First-principles data

crystal; case; functional; remark; mixing energy relative to isostructural ZrSe2 and ZrS2 sheets [meV atom⁻¹]
Zr3SeS5; isolated sheet; PET-OMAD-S (machine-learned potential); doubtful: the cell and its end members may not have kept one structure; -0.750